First-principles data

formula & system & theory & remark & result \\
\hline
bare Ru(0001) & reaction Hf(NMe2)4 → Hf(NMe2)3* + NMe2* (Hf(NMe2)4 = tetrakis(dimethylamido)hafnium) at a full inhibitor layer of p-toluidine (bound by toluidine → C7H8N* + ½ H2; 1.9 per nm²), 1.57 nm² cell, gas at 10 Pa & transition-state theory on r2SCAN+rVV10 & not checked against measurements; from a constrained structure, not a true saddle; the inhibitors move aside, over an unknown barrier; with estimated vibrations & log10 of the prefactor of the reaction from the adsorbed state in s⁻¹ (250 °C) 8.6; log10 of the rate constant of the reaction from the adsorbed state in s⁻¹ (250 °C) -8.6 \\
a-WO$_3$ surface (4.1 OH nm⁻²) representing the native oxide of tungsten & reaction O-H* + MoO2Cl2 → O-MoO2Cl* + HCl at a full inhibitor layer of trimethoxy(propyl)silane (bound by Si(nPr)(OMe)3 + H* → SiC5H13O2* + CH4O; 2.0 per nm²), cell footprint 1.46 nm², gas pressure set to 10 Pa & transition-state theory on optB88-vdW//r2SCAN+rVV10 & not checked against measurements; a product has no bond to the surface, and might desorb; a surface atom is drawn up, over an unknown barrier; from a constrained structure, not a true saddle; one patch of a glass that a learned potential made; the separated products may be too high; with estimated vibrations & log10 of the net rate per site in s⁻¹, ignoring competing reactions (250 °C) -5.1; log10 of the net rate per site in s⁻¹, ignoring competing reactions (400 °C) -4.2; log10 of the net rate per site in s⁻¹, ignoring competing reactions (550 °C) -3.5 \\
β-Si3N4(0001) with 6.0 OH and 6.0 NH per nm², carrying the product of O-H* + Mo(NMe2)4 → O-Mo(NMe2)3* + HNMe2 & reaction Mo(NMe2)3* + H2 → MoH(NMe2)2* + HNMe2, cell footprint 1.50 nm², gas pressure set to 10 Pa & transition-state theory on ωB97M-V//r2SCAN+rVV10 & not checked against measurements; a bond of the adsorbed molecule is much longer than in the gas; the precursor's own reaction is doubtful; the slab has a lower form & log10 of the net rate per site in s⁻¹, ignoring competing reactions (150 °C) -11.5; log10 of the net rate per site in s⁻¹, ignoring competing reactions (250 °C) -8.8; log10 of the net rate per site in s⁻¹, ignoring competing reactions (350 °C) -7.0; log10 of the net rate per site in s⁻¹, ignoring competing reactions (450 °C) -5.7 \\
clean W(110) & reaction [C4H9S]* + W(CO)6 → [C4H9S]W(CO)5* + CO at a full inhibitor layer of butanethiol (bound by BuSH → C4H9S* + ½ H2; 6.1 per nm²), cell footprint 1.48 nm², gas pressure set to 10 Pa & transition-state theory on optB88-vdW//r2SCAN+rVV10 & not checked against measurements; a higher saddle may lie on the way; from a constrained structure, not a true saddle; other bonds change too; the true top may be higher; with estimated vibrations & log10 of the net rate per site in s⁻¹, ignoring competing reactions (150 °C) -46.1; log10 of the net rate per site in s⁻¹, ignoring competing reactions (250 °C) -38.1; log10 of the net rate per site in s⁻¹, ignoring competing reactions (350 °C) -32.6 \\
clean TiN (100) facet & MoO2Cl2 adsorbed on a full inhibitor layer of 2,2,6,6-tetramethyl-3,5-heptanedione (enol) (bound by Hthd → C11H19O2* + ½ H2; 1.7 per nm²), cell footprint 1.78 nm² & transition-state theory on r2SCAN+rVV10 & not checked against measurements; it binds more strongly between the inhibitors; its electronic state is in doubt; the adsorbed precursor is ionized, so this holds only at about one per cell; with estimated vibrations & Arrhenius activation energy of molecular desorption (400 °C) 1.38 eV; log10 of the prefactor of molecular desorption in s⁻¹ (400 °C) 16.4; log10 of the rate constant of molecular desorption in s⁻¹ (250 °C) 3.1; log10 of the rate constant of molecular desorption in s⁻¹ (400 °C) 6.1; log10 of the rate constant of molecular desorption in s⁻¹ (550 °C) 7.9 \\
Cl-covered m-HfO$_2$($\bar{1}$11) (terminal: 2.3 nm⁻², bridging: 6.9 nm⁻²) & reaction Cl* + aniline → NHPh* + HCl, cell footprint 1.31 nm² & rev-vdW-DF2//r2SCAN+rVV10 & r2SCAN+rVV10 missed its lab check on barriers; a lower path may exist; includes the strain of a crowded layer; the saddle may be that of another motion & activation barrier (from the adsorbed state) 1.50 eV; transition-state energy (relative to the separated reactants) 0.91 eV \\
amorphous MoO3 with 4.1 OH per nm² (a model of molybdenum's native oxide) & reaction C2H3O2* + H2 → AcOH + H* at a full inhibitor layer of acetic acid (bound by AcOH + OH* → C2H3O2* + H2O; 4.1 per nm²), 1.46 nm² cell & ωB97M-V//r2SCAN+rVV10 & r2SCAN+rVV10 missed its lab check on layers' densities and losses; from a constrained structure, not a true saddle; one patch of a glass that a learned potential made; the reference surface relaxed to a lower form & activation barrier (from the adsorbed state) 1.33 eV; transition-state energy (relative to the separated reactants) 1.26 eV \\
SiO$_2$(101) in the α-cristobalite phase functionalized with Si-H groups at 4.9 nm⁻² & reaction Si-H* + Ru(PhEt)(Et-chd) → Si-Ru(PhEt)(Et-chd·H)* (Ru(PhEt)(Et-chd) = (1-ethyl-1,4-cyclohexadiene)(ethylbenzene)ruthenium), cell footprint 1.63 nm², gas pressure set to 10 Pa & transition-state theory on HSE06-D3(BJ)//r2SCAN+rVV10 & r2SCAN+rVV10 missed its lab check on sticking probabilities; a lower path may exist; the product can fall back, so it assumes a further step that takes 1 s; with estimated vibrations & log10 of the net rate per site in s⁻¹, ignoring competing reactions (150 °C) -12.0; log10 of the net rate per site in s⁻¹, ignoring competing reactions (250 °C) -9.9; log10 of the net rate per site in s⁻¹, ignoring competing reactions (350 °C) -9.1; log10 of the net rate per site in s⁻¹, ignoring competing reactions (450 °C) -9.7 \\
Si(100)-(2×1):NH$_2$,H (one pair per dimer, NH$_2$ confined to one side of the dimer row) & reaction [C4H9S]* + HfCl4 → Cl* + [C4H9S]HfCl3 at a full inhibitor layer of butanethiol (bound by BuSH + NH2* → C4H9S* + NH3; 3.4 per nm²), less one molecule per cell,, cell footprint 1.18 nm², gas pressure set to 10 Pa & transition-state theory on r2SCAN+rVV10 & not checked against measurements; the separated products may be too high; with estimated vibrations & Arrhenius activation energy of desorption of the gaseous product (250 °C) 1.32 eV; log10 of the prefactor of desorption of the gaseous product in s⁻¹ (250 °C) 20.6; log10 of the rate constant of desorption of the gaseous product in s⁻¹ (250 °C) 8.0 \\
clean Cu(111) & (cyclopentadienyl)tris(dimethylamido)hafnium adsorbed on a full inhibitor layer of butyltrihydroxysilane (bound by Si(nBu)(OH)3 → SiC4H11O3* + ½ H2; 5.4 per nm²), less one molecule per cell,, cell footprint 1.48 nm² & transition-state theory on optB88-vdW//r2SCAN+rVV10 & not checked against measurements; the reference layer relaxed to a lower form; with estimated vibrations & log10 of the rate constant of molecular desorption in s⁻¹ (150 °C) 11.2; log10 of the rate constant of molecular desorption in s⁻¹ (250 °C) 12.7 \\
Ru(0001) surface covered by disordered RuO$_2$ with 3.8 OH/nm² (Ru native-oxide model) & H2 adsorbed on a full inhibitor layer of bis(dimethylamino)dimethylsilane (bound by SiMe2(NMe2)2 + H* → SiC4H12N* + C2H7N; 1.9 per nm²), cell footprint 1.57 nm² & rev-vdW-DF2//r2SCAN+rVV10 & r2SCAN+rVV10 missed its lab check on layers' densities and losses; its electronic state is in doubt; one patch of a glass that a learned potential made; the reference surface relaxed to a lower form & molecular adsorption energy (negative if bound) -0.06 eV \\
bare cubic TaN(100), distorted & reaction Hf(NMe2)4 → Hf(NMe2)3* + NMe2* (Hf(NMe2)4 = tetrakis(dimethylamido)hafnium), 1.54 nm² cell & r2SCAN+rVV10 & this method missed its lab check on barriers; a structure isn't fully relaxed; the ideal slab's distortion is peculiar to this cell & transition-state energy (relative to the separated reactants) -3.33 eV \\
amorphous Al2O3 with 7.2 OH per nm² & Mo(CO)6 adsorbed on a full inhibitor layer of octylphosphonic acid (bound by OctPO3H2 → OctPO3H2*; 4.5 per nm²), 1.11 nm² cell & transition-state theory on HSE06-D3(BJ)//r2SCAN+rVV10 & not checked against measurements; one patch of a glass that a learned potential made; the reference layer relaxed to a lower form; the slab has a lower form; with estimated vibrations & Arrhenius activation energy of molecular desorption (250 °C) 0.43 eV; log10 of the rate constant of molecular desorption in s⁻¹ (150 °C) 11.3; log10 of the rate constant of molecular desorption in s⁻¹ (250 °C) 12.3; log10 of the rate constant of molecular desorption in s⁻¹ (350 °C) 13.0 \\
Co native oxide surface model: wurtzite CoO(0001), 5.7 OH/nm², all bridging & reaction O-H* + SiMe2(NMe2)2 → O-SiMe2(NMe2)* + HNMe2 (SiMe2(NMe2)2 = bis(dimethylamino)dimethylsilane), cell footprint 1.40 nm², gas pressure set to 10 Pa & transition-state theory on HSE06-D3(BJ)//r2SCAN+rVV10 & r2SCAN+rVV10 missed its lab check on sticking probabilities; a lower path may exist; with estimated vibrations & log10 of the reverse rate constant in s⁻¹ (250 °C) -6.1; log10 of the reaction probability per collision (250 °C) -11.1 \\